Computed values

formula	symmetry	functional	result
RbMg₄Sb₂As	P4/mmm, No. 123	r2SCAN+rVV10 shifted to the HSE06 gap	n(E ⊥ c) at 589 nm 3.26; refractive index along the c axis at 589 nm 3.21
Cs4ZnBi2	C2221	r2SCAN+rVV10	distance between the nearest zinc and bismuth atoms 2.55 Å; distance between the nearest cesium and bismuth atoms 3.82 Å; distance between the nearest cesium and zinc atoms 3.82 Å
EuMgNi₂Ge₂	P-3m1, No. 164	HSE06	calculated bandgap 0.00 eV
Rb₂LaNpSe₄	P2/m, No. 10	r2SCAN+rVV10	m*h,b 0.30 m0; hole effective mass along [101] 9.9 m0
BiHgO2Br	P21/m	r2SCAN + spin-orbit coupling	SOC-induced valence-band spin splitting 0.00 meV; valence-band spin-splitting coefficient α 0.00 eV Å; magnitude of the conduction-band spin splitting 0.00 meV; CB spin-splitting coefficient α 0.00 eV Å
YPt₇Ge₂	I4/mmm, No. 139	r²SCAN	plasma frequency 4.26 eV; √⟨v_F²⟩ 6.59 ×10⁵ m/s; electrical resistivity times electron MFP 19.4 ×10⁻¹⁶ Ω m²; minimum plasma frequency 3.75 eV; ωp,max 4.49 eV; resistivity–mean free path product along the best axis 17.5 ×10⁻¹⁶ Ω m²
Li₂FeRh₃O₈	R-3m, No. 166	r2SCAN+U	Fe 3d projected DOS at the Fermi level (states/eV per Fe atom) 0.070; Rh 4d projected DOS at the Fermi level (states/eV per Rh atom) 1.35; O 2p projected DOS at the Fermi level (states/eV per O atom) 0.27
ZrRuZn₄	F-43m, No. 216	r²SCAN	K/G 1.71; compressional wave velocity 5.62 km/s; vt 3.22 km/s; Debye velocity 3.58 km/s; θD 438 K; minimum phonon thermal conductivity 1.1 W m⁻¹ K⁻¹
Na₅H₂₉I₂O₂₄	P-1, No. 2	r2SCAN+rVV10	valence-band separation Ev1 − Ev2 0.22 eV
Sc₄AgZnAl₂	R-3m, No. 166	r²SCAN	perceptual lightness L* 77; a* value -1; CIELAB yellow-blue coordinate b* 5; chroma C* 5
Ca2Ir2B	Immm	r²SCAN	perceptual lightness L* 72; a* value -2; CIELAB yellow-blue coordinate b* -3; chroma C* 4
BaCu₂In₃	P6/mmm, No. 191	r²SCAN	absorptive part of the interband relative permittivity at 0.5 eV 19; absorptive part of the interband relative permittivity at 0.75 eV 28; absorptive part of the interband relative permittivity at 1 eV 49; absorptive part of the interband relative permittivity at 1.25 eV 43; absorptive part of the interband relative permittivity at 1.5 eV 28; absorptive part of the interband relative permittivity at 2 eV 15